First-principles data

* monoclinic HfO2 (space group P21/c), vacancy of O, on the O site with 4 Hf neighbours at a mean 2.20 Å, net spin 1 μB at charge +1 and 0 μB at charge 0, in a metastable form at charge +1: DFT (r2SCAN) (remark: such values missed their lab check) 0 K emission peak width (FWHM) for capture of a CBM electron by the +1 charge state 0.47 eV